Simulation summary

compound; symmetry; method; result
Co6Zn4MgO16; Cm, monoclinic; r2SCAN+U shifted to the HSE06 gap; "refractive index at 589 nm (nearly perpendicular to the ab plane) 2.80; refractive index at 589 nm (at 3° from a) 3.25; refractive index at 589 nm (along b) 3.25"
U2CmO6; Cc, monoclinic; r2SCAN+U shifted to the HSE06 gap; "refractive index at 589 nm (at 7° from c) 2.38; refractive index at 589 nm (along b) 2.53; refractive index at 589 nm (nearly perpendicular to the bc plane) 2.72"
PtCsAtO6; P312, trigonal; r2SCAN shifted to the HSE06 gap; "refractive index at 589 nm (across c) 3.32; refractive index at 589 nm (along c) 2.02"
FeYF6; C2/m, monoclinic; r2SCAN+U+rVV10 shifted to the HSE06 gap; "refractive index at 589 nm (along b) 1.51; refractive index at 589 nm (at 34° from c) 1.56; refractive index at 589 nm (at 46° from a) 1.60"
Sn2PuNaTe4; P2/m, monoclinic; r2SCAN+rVV10 shifted to the HSE06 gap; "refractive index at 589 nm (along b) 3.31; refractive index at 589 nm (at 52° from c) 3.59; refractive index at 589 nm (at 33° from a) 3.93"
MgBi2S4; R-3m, rhombohedral; r2SCAN shifted to the HSE06 gap + SOC; "refractive index at 589 nm (across c) 3.91; refractive index at 589 nm (along c) 3.72"
BSeS; P-1, triclinic; r2SCAN+rVV10 shifted to the HSE06 gap; "refractive index at 589 nm (at 30° from a) 1.88; refractive index at 589 nm (at 6° from b) 2.42; refractive index at 589 nm (at 39° from c) 2.77"
C26H28Cl2CuN4O8; P-1, triclinic; r2SCAN+rVV10 shifted to the HSE06 gap; "refractive index at 589 nm (at 23° from a) 1.58; refractive index at 589 nm (at 52° from b) 1.82; refractive index at 589 nm (at 24° from c) 1.85"
SnCaN2; I-42d, tetragonal; r2SCAN shifted to the HSE06 gap; "refractive index at 589 nm (across c) 2.48; refractive index at 589 nm (along c) 2.52"
ZnMgTeSe; R3m, rhombohedral; r2SCAN+rVV10 shifted to the HSE06 gap; "refractive index at 589 nm (across c) 2.61; refractive index at 589 nm (along c) 2.52"
CuNiI4; C2; r2SCAN+U+rVV10 shifted to the HSE06 gap; "refractive index at 589 nm (at 23° from a) 2.07; refractive index at 589 nm (at 17° from b) 2.30; refractive index at 589 nm (at 58° from c) 2.85"
AuAsO4; Cc, monoclinic; r2SCAN+rVV10 shifted to the HSE06 gap; "refractive index at 589 nm (along b) 1.86; refractive index at 589 nm (at 33° from c) 2.01; refractive index at 589 nm (at 15° from a) 2.36"
TlLa(CO3)2; C2/c; r2SCAN shifted to the HSE06 gap; "refractive index at 589 nm (at 22° from c) 1.72; refractive index at 589 nm (along b) 1.84; refractive index at 589 nm (at 45° from a) 1.87"
VAl2La3O9; C2/m, monoclinic; r2SCAN+U shifted to the HSE06 gap; "refractive index at 589 nm (at 37° from a) 2.10; refractive index at 589 nm (along b) 2.14; refractive index at 589 nm (at 38° from c) 2.14"
ZnRa2Sb2; Ibam, orthorhombic; r2SCAN+rVV10 shifted to the HSE06 gap; "refractive index at 589 nm (along a) 4.22; refractive index at 589 nm (along b) 3.96; refractive index at 589 nm (along c) 3.81"
BaSiTeO6; P-31c, trigonal; r2SCAN shifted to the HSE06 gap; "refractive index at 589 nm (across c) 1.80; refractive index at 589 nm (along c) 1.77"
In3CdNa3Cl8; R-3m, rhombohedral; r2SCAN+rVV10 shifted to the HSE06 gap; "refractive index at 589 nm (across c) 1.99; refractive index at 589 nm (along c) 2.00"
IrCu2Li2O6; C2/m, monoclinic; r2SCAN shifted to the HSE06 gap; "refractive index at 589 nm (at 26° from a) 4.01; refractive index at 589 nm (at 52° from c) 2.93; refractive index at 589 nm (along b) 6.12"
ZnLaRbS3; Cmcm, orthorhombic; r2SCAN+rVV10 shifted to the HSE06 gap; "refractive index at 589 nm (along a) 2.28; refractive index at 589 nm (along b) 2.14; refractive index at 589 nm (along c) 2.28"
Pu3BiRb4O12; I4/mmm, tetragonal; r2SCAN shifted to the HSE06 gap; "refractive index at 589 nm (across c) 2.88; refractive index at 589 nm (along c) 2.83"
DySmBr3; C2/m, monoclinic; r2SCAN+rVV10 shifted to the HSE06 gap; "refractive index at 589 nm (at 9° from a) 1.81; refractive index at 589 nm (nearly perpendicular to the ab plane) 2.78; refractive index at 589 nm (along b) 2.39"
MnMgSb2S4Br2; C2/m, monoclinic; r2SCAN+rVV10 shifted to the HSE06 gap; "refractive index at 589 nm (at 26° from c) 2.67; refractive index at 589 nm (at 27° from a) 3.09; refractive index at 589 nm (along b) 3.17"
MgGeBr4; C2/m, monoclinic; r2SCAN+rVV10 shifted to the HSE06 gap; "refractive index at 589 nm (nearly perpendicular to the bc plane) 2.18; refractive index at 589 nm (along b) 2.28; refractive index at 589 nm (at 9° from c) 2.30"
C10H17NO6; P21, monoclinic; r2SCAN+rVV10 shifted to the HSE06 gap; "refractive index at 589 nm (at 29° from a) 1.59; refractive index at 589 nm (along b) 1.61; refractive index at 589 nm (at 39° from c) 1.63"